Calculated properties

[r2SCAN with HSE06 band edges] 2H-CuInO2 (P63/mmc), Mg on In's site, in the growth that favours it most (remark: further charges may be stable): formation energy with Fermi level at valence band top (charge -1) = 1.21 eV
[r2SCAN with HSE06 band edges] Ta2FePtSn2 (I-42d), N on Sn's site, in the growth that favours it most (remark: further charges may be stable): formation energy with Fermi level at valence band top (charge +1) = 5.97 eV, formation energy with Fermi level at valence band top (charge 0) = 6.57 eV, formation energy with Fermi level at valence band top (charge -1) = 7.02 eV, formation energy with Fermi level at valence band top (charge -2) = 7.73 eV, formation energy with Fermi level at valence band top (charge -3) = 8.17 eV
[r2SCAN with HSE06 band edges] B3 beryllium telluride, aluminum at the beryllium position (Al(Be)), growth conditions most conducive to defect formation: formation energy with Fermi level at valence band top (charge +1) = -0.67 eV, formation energy with Fermi level at valence band top (charge -1) = 4.38 eV
[r2SCAN+rVV10 with HSE06 band edges] Ag2InGaTe4 (I-4), F on Te's site, in the growth that favours it most: formation energy with Fermi level at valence band top (charge +1) = 1.26 eV, formation energy with Fermi level at valence band top (charge 0) = 2.01 eV, formation energy with Fermi level at valence band top (charge -1) = 2.38 eV
[r2SCAN with HSE06 band edges] AgMgAsO4 (I-4), Er on Ag's site, in equilibrium with the phases into which the crystal would decompose: formation energy with Fermi level at valence band top (charge +2) = -0.20 eV, formation energy with Fermi level at valence band top (charge 0) = 4.52 eV
[r2SCAN with HSE06 band edges] marcasite FeTe2 (Pnnm), I on Te's site, in the growth that favours it most (remark: further charges may be stable): formation energy with Fermi level at valence band top (charge +1) = 1.73 eV, formation energy with Fermi level at valence band top (charge 0) = 2.80 eV
[r2SCAN+rVV10 with HSE06 band edges] Ca5MgTe6 (C2/m), interstitial Mg, in the growth that favours it most (remark: further charges may be stable): formation energy with Fermi level at valence band top (charge +2) = -1.14 eV, formation energy with Fermi level at valence band top (charge +1) = 0.23 eV, formation energy with Fermi level at valence band top (charge 0) = 2.53 eV
[r2SCAN with HSE06 band edges] Nb3Sb2Te5 (I-43m), As on Te's site, site 8c at 0.34 0.34 0.34, in the growth that favours it most: formation energy with Fermi level at valence band top (charge 0) = 1.19 eV, formation energy with Fermi level at valence band top (charge -1) = 1.25 eV